First-principles data

* TiFeAs (P-62m): PBEsol total magnetic moment per atom 0.41 Bohr magnetons per atom
* ordered MoS0.5Se1.5 (Imm2): r2SCAN hole effective mass (harmonic mean over directions) 0.862 m_0